ordered LiTa0.5Nb0.5O3 in R3
functional: LDA (VWN)
remark: doubtful: it includes the strain energy of another functional's geometry
LiNbO3–LiTaO3 mixing energy (R-3 endmembers as reference): 0.634 meV atom⁻¹